Simulation summary

Calculations on the 8-cation-layer CeO₂(110) slab (fluorite, Fm-3m) in vacuum (42 Å² surface cell, 2 H₂O added to each of the top and bottom faces) with r2SCAN+rVV10 (remark: not checked against measurements) yield an energy relative to the bulk cubic (fluorite, Fm-3m) phase and free H2O at 0 K of 176.2 meV per cation.